Calculated properties

At the a tunnelling model on HSE06+SOC level, B for Si in plane 1 (site 2, with 3 Hf and 3 Si as neighbours) at a contact of amorphous Hf0.50Si0.50 on Si, sample 3 shows a log10(ρc [Ω·cm²]) of -8.13.

At the a tunnelling model on HSE06+SOC level, substitutional P on Si site 7 (7 Ti and 2 Si neighbors) in the film of the amorphous Ti0.50Si0.50/Si contact (sample 17) shows a log10(ρc [Ω·cm²]) of -8.77.

At the a tunnelling model on HSE06+SOC level, substitutional Sb on Si site 3 (4 Ti and 2 Si neighbors) in layer 1 of the a-Ti0.50Si0.50/Si interface (sample 7) shows a log10(ρc [Ω·cm²]) of -8.99.

According to a tunnelling model on HSE06+SOC, the Al-doped a-Ti0.33(Si,Ge)0.67/Si0.5Ge0.5 contact (sample 4, dopant on Ge site 4 in plane 3, next to 1 Ti, 1 Ge and 3 Si) has a log10(ρc [Ω·cm²]) of -9.17.

According to a tunnelling model on r2SCAN (VASP, relaxed), Sb substituting for Ge in plane 4 (site 1, 4 Ge neighbors) at the a-Ti0.50Ge0.50/Ge interface, sample 1 has a log10(ρc [Ω·cm²]) of -9.64.

At the a tunnelling model on HSE06+SOC level, substitutional B on Si site 2 (1 Ti and 4 Si neighbors) in layer 2 of the a-Ti0.50Si0.50/Si interface (sample 26) shows a log10(ρc [Ω·cm²]) of -8.31.

According to a tunnelling model on HSE06+SOC, As substituting for Si in plane 2 (site 4, 4 Si neighbors) at the a-Mo0.33Si0.67/Si interface, sample 2 has a log10(ρc [Ω·cm²]) of -9.01.

At the a tunnelling model on HSE06+SOC level, Ga for Si in plane 2 (site 2, with 1 Ti, 2 Ge and 2 Si as neighbours) at a contact of amorphous Ti0.50(Si,Ge)0.50 on Si0.5Ge0.5, sample 2 shows a log10(ρc [Ω·cm²]) of -8.76.

According to a tunnelling model on HSE06+SOC, substitutional P on Si site 2 (1 Co and 4 Si neighbors) in layer 2 of the a-Co0.50Si0.50/Si interface (sample 1) has a log10(ρc [Ω·cm²]) of -8.79.

According to a tunnelling model on HSE06+SOC, P_Ge on the film side of the a-Ti0.62(Si,Ge)0.38/Si0.5Ge0.5 interface (site 6, coordinated by 7 Ti and 2 Si, sample 4) has a log10(ρc [Ω·cm²]) of -8.68.

According to a tunnelling model on HSE06+SOC, Sb for Si in plane 2 (site 4, with 4 Si as neighbours) at a contact of amorphous Pt0.50Si0.50 on Si, sample 2 has a log10(ρc [Ω·cm²]) of -8.89.

According to a tunnelling model on HSE06+SOC, Ga substituting for Si in plane 2 (site 1, 4 Si neighbors) at the a-Ti0.50Si0.50/Si interface, sample 23 has a log10(ρc [Ω·cm²]) of -8.97.

At the a tunnelling model on HSE06+SOC level, the a-Ti0.50(Si,Ge)0.50/Si0.5Ge0.5 junction with Si replaced by B at site 1 of the amorphous layer (neighbors: 4 Ti + 3 Si, sample 4) shows a log10(ρc [Ω·cm²]) of -8.78.

According to a tunnelling model on HSE06+SOC, As for Si in the film (site 1, with 4 Ti and 3 Ge as neighbours) at a contact of amorphous Ti0.62(Si,Ge)0.38 on Si0.5Ge0.5, sample 3 has a log10(ρc [Ω·cm²]) of -8.76.

At the a tunnelling model on r2SCAN (our DFT code, on VASP's structure) level, substitutional S on Si site 4 (1 Co and 4 Si neighbors) in layer 2 of the a-Co0.50Si0.50/Si interface (sample 2) shows a log10(ρc [Ω·cm²]) of -9.36.

At the a tunnelling model on HSE06+SOC level, S for Si in plane 2 (site 3, with 3 Ti and 3 Si as neighbours) at a contact of amorphous Ti0.50Si0.50 on Si, sample 11 shows a log10(ρc [Ω·cm²]) of -9.07.

At the a tunnelling model on HSE06+SOC level, substitutional As on Si site 10 (4 Ti and 4 Si neighbors) in the film of the amorphous Ti0.50Si0.50/Si contact (sample 6) shows a log10(ρc [Ω·cm²]) of -9.21.

According to a tunnelling model on HSE06+SOC, As substituting for Si in plane 4 (site 2, 4 Si neighbors) at the a-Co0.50Si0.50/Si interface, sample 2 has a log10(ρc [Ω·cm²]) of -9.40.

At the a tunnelling model on HSE06+SOC level, In substituting for Ge in the amorphous Ti0.50(Si,Ge)0.50 contact film on Si0.5Ge0.5 (site 11 with 4 Ti, 2 Ge and 1 Si neighbors, wide sample 4) shows a log10(ρc [Ω·cm²]) of -8.82.

According to a tunnelling model on HSE06+SOC, P for Si in plane 2 (site 2, with 1 Zr and 4 Si as neighbours) at a contact of amorphous Zr0.50Si0.50 on Si, sample 2 has a log10(ρc [Ω·cm²]) of -9.14.